First-principles data

Task: estimate the transition-state theory on RPBE with r2SCAN+rVV10's prefactor result for an isolated Cu adatom on Ir(111) under 3% biaxial compressive strain (remark: not checked against measurements).
Answer: single-path hopping rate in the most favourable direction at 25 °C 1.7e+10 s⁻¹ and single-path hopping rate in the most favourable direction at 100 °C 4.6e+10 s⁻¹